Calculations on SeO₂ (space group P4₂/mbc, #135) (shear strain of +2.25% between the [110] and [001] directions) with HSE06+D3(BJ) yield a calculated band gap of 5.02 eV. Calculations on Mg₂Ga (space group P6̄2c, #190) with r2SCAN+rVV10 yield a calculated band gap of 0.00 eV. With GGA-PBEsol, we obtain for ordered Mg₀.₂₅Hg₀.₇₅Se₀.₂₅Te₀.₇₅ (space group R3m, #160) a volumetric mass density of 6.942 g/cm3, a mean nearest-neighbour distance of 2.751 Å, an a of 4.527 Å, a c-axis lattice parameter of 43.99 Å and a mean distance between the mercury site and the 4 closest atoms of 2.790 Å. Calculations on Mo3VS8 (space group P63/mmc) with HSE12s yield a near-Fermi-level density of states (DOS, window half-width ≈ 0.4 eV) of 0.256 states/eV per atom. Calculations on Mg₃Y₂CuAu (space group Amm2, #38) with PET-OMat-S (machine-learned potential) yield an atomic volume of 23.4 Å3/atom. Calculations on B6NP5 (space group Pmm2) (-3% biaxial strain in the (001) plane) with GFN1-xTB (tight binding) yield a calculated minimum direct band gap of 1.773 eV. With PBEsol+SOC, we obtain for UFeGa₅ (space group I4/mmm, #139) a near-Fermi-level density of states (DOS, window half-width ≈ 0.4 eV) of 0.951 states/eV per atom, a largest local magnetic moment (spin contribution) of 1.183 μB and a maximum absolute site-resolved orbital moment m_orb of 1.344 μB. Calculations on Pd5Bi (space group Cmme) (+2.25% uniaxial strain along [100], other dimensions held) with GGA-PBEsol yield a calculated band gap of 0.00 eV. With optB88-vdW, we obtain for NbS₂ (space group P6₃/mmc, #194) (keeping the NbSe₂ lattice) a near-Fermi-level density of states (DOS, window half-width ≈ 0.4 eV) of 0.670 states/eV per atom. Calculations on SrCaBi4O8 (space group Cm) with rev-vdW-DF2 yield a calculated minimum direct band gap of 2.618 eV. Calculations on ordered Zr₀.₂Ti₀.₈N (space group I4/mmm, #139) with GGA-PBEsol yield a c33 of 589.4 GPa, a c44 of 155.0 GPa, a Hill-averaged Poisson ratio of 0.234, a v_L (polycrystal) of 9.468 km s⁻¹, a polycrystalline transverse sound velocity of 5.577 km s⁻¹ and a Debye temperature Θ_D from the average sound velocity of 857.3 K. With AK13, we obtain for MgAsP (space group C222, #21) (shear strain of +2.25% between the [001] and [010] directions) an optical transition energy (median) of 5.080 eV. Calculations on Ca₂Ga₂O₅ (space group Ima2, #46) ((001) biaxial strain, ε = -2%) with HSEsol yield a calculated minimum direct band gap of 4.192 eV. Calculations on Ni₂In (space group P3̄m1, #164) with PET-OMat-S (machine-learned potential) yield a lowest ω_opt(Γ) (< 0 if imaginary) of 80.14 cm^-1. Calculations on Mn2Co2PtNi3 (space group C2/m) with GGA-PBEsol (remark: not the ground state) yield an atomic volume of 11.4 Å3/atom. Calculations on Sb₂O₃ (space group Cmcm, #63) with HSE06@PBE yield a calculated band gap of 2.19 eV. Measurements on Sb2O3 (phase not stated) find a band gap of 4.2 eV. Calculations on Sr₄CaCu (space group P4/mmm, #123) with r2SCAN+D3(BJ) yield an atomic volume of 41.9 Å3/atom. Calculations on orthorhombic ZnSiN₂ (space group Pna2₁, #33) (shear strain of +5.4% between the [100] and [010] directions) with HSE yield a mean nearest-neighbour distance of 1.812 Å, a shortest N–X distance (X in the first shell) of 1.728 Å and a longest center-to-vertex distance in the N coordination polyhedron of 1.762 Å. Calculations on Nb₂AuC (space group P6₃/mmc, #194) with LDA yield a near-Fermi-level density of states (DOS, window half-width ≈ 0.2 eV) of 0.538 states/eV per atom. With GGA-PBEsol, we obtain for Ta₇Ni (space group Im3̄m, #229) a lowest ω_opt(Γ) (< 0 if imaginary) of 70.75 cm^-1. With OFR2, we obtain for RhCoNi₂Al₄ (space group Amm2, #38) a near-Fermi-level density of states (DOS, window half-width ≈ 0.2 eV) of 0.449 states/eV per atom, a degree of spin polarisation around E_F of 0.88 % and a largest local magnetic moment (spin contribution) of 0.642 μB. Calculations on Cs2InBiBr6 (space group Fm-3m) (+2% biaxial strain in the (001) plane) with HSE yield a calculated minimum direct band gap of 1.579 eV, a harmonic mean of the directional hole effective masses of 0.135 mₑ, an energy relative to the unstrained structure of 3.545 meV atom⁻¹ and a mean biaxial stress (tension positive) of 0.627 GPa. With WC, we obtain for Zr₂VFe₃ (space group R3̄m, #166) (ferromagnetic alignment) a near-Fermi-level density of states (DOS, window half-width ≈ 0.2 eV) of 0.964 states/eV per atom, a degree of spin polarisation around E_F of -25.95 % and a largest local magnetic moment (spin contribution) of 0.981 μB. Calculations on InSbSSe₂ (space group P3m1, #156) (uniaxial strain ∥ [112̄0]: +0.5%) with HSE06+D3(BJ) yield a m_e* of 0.17 mₑ.